{"formula": "NiFe2Mn", "sg": "P4/mmm, #123", "xc": "DFT-PBEsol", "remark": "doubtful", "minimum optical phonon frequency ω_min at the Γ point (imaginary modes negative) [cm^-1]": 162.8}
{"formula": "Gd2Zn2In", "sg": "P4/mbm", "case": "on the lattice of Gd2Cu2In", "xc": "DFT-r2SCAN", "net magnetization [μB/atom]": 3.1}
{"formula": "CuV", "sg": "Pm-3m, #221", "xc": "DFT-PBEsol", "N(E) within ~0.2 eV of EF [states/eV per atom]": 1.060, "Fermi-surface average of vF [10⁵ m/s]": 2.136}
{"formula": "C6H16I2N2Pd", "sg": "C2/c, #15", "case": "at 1 GPa", "xc": "rVV10", "remark": "doubtful", "mh* (harmonic average over directions) [m₀]": 1.969}
{"formula": "FeCuSr2O3Se", "sg": "P4/nmm, #129", "xc": "PBEsol+DMFT", "long-time d-shell moment in the paramagnet (maximum over sites) [Bohr magnetons]": 4.635, "largest unscreened (instantaneous) d-shell local moment [Bohr magnetons]": 4.669}
{"formula": "SrB2S4", "sg": "Cccm, #66", "xc": "DFT-r2SCAN", "ρ [g/cm3]": 2.872, "mean nearest-neighbour distance [Å]": 2.094, "lattice parameter along the a axis [Å]": 5.199, "b-axis lattice constant [Å]": 10.27, "length of lattice vector c [Å]": 10.29, "shortest interatomic distance involving Sr [Å]": 3.088}
{"formula": "Al3B2P5", "sg": "I-4m2, #119", "case": "on the lattice of Al3B2As5", "xc": "SCAN", "electron effective mass [m₀]": 0.38}
{"formula": "Zn2BePbSe4", "sg": "P3m1, #156", "xc": "DFT-HSE06", "computed band-gap energy [eV]": 1.0}
{"formula": "Ag2Cu4MoTi", "sg": "P-4m2, #115", "xc": "DFT-PBEsol", "V/N [A^3/atom]": 14}
{"formula": "ZrHfGe2O8", "sg": "Pm, #6", "xc": "DFT-r2SCAN", "ρ [g/cm3]": 6.615, "mean nearest-neighbour distance [Å]": 1.836, "lattice parameter along the a axis [Å]": 5.496, "b-axis lattice constant [Å]": 3.646, "length of lattice vector c [Å]": 6.927, "lattice parameter β (conventional cell) [deg]": 101.0}
{"formula": "BaSiN2O8", "sg": "C2/m, #12", "xc": "DFT-HSE06", "ρ [g/cm3]": 4.164, "mean nearest-neighbour distance [Å]": 1.507, "lattice parameter along the a axis [Å]": 7.320, "b-axis lattice constant [Å]": 4.686, "length of lattice vector c [Å]": 7.531, "lattice parameter β (conventional cell) [deg]": 97.21}
{"formula": "Al4Co5", "sg": "I4/mmm, #139", "case": "-4.5% biaxial strain in the (001) plane, other dimensions held", "xc": "DFT-PBEsol", "N(E) within ~0.2 eV of EF [states/eV per atom]": 1.104, "spin polarization near EF [%]": -32.28, "maximum site-projected spin moment [Bohr magnetons]": 0.386, "E_MAE (easy axis > 0) [meV atom⁻¹]": -0.018, "magnetocrystalline anisotropy energy per unit volume (positive values favor an easy axis) [MJ/m³]": -0.270, "orbital moment of the most magnetic element [Bohr magnetons]": 0.020}
{"formula": "WVO5", "sg": "Cm, #8", "xc": "DFT-HSE06", "maximum site-projected spin moment [Bohr magnetons]": 1.007}
{"formula": "InNa5F8", "sg": "R-3m, #166", "case": "started as C2/m", "xc": "DFT-PBEsol", "ΔEf [eV atom⁻¹]": -2.7}
{"formula": "alpha-NbO2", "sg": "I41/a, #88", "xc": "DFT-HSE06", "computed Eg^dir [eV]": 1.594}
{"formula": "Cr3Ir4", "sg": "I4/mmm", "xc": "DFT-r2SCAN", "V/N [A^3/atom]": 13}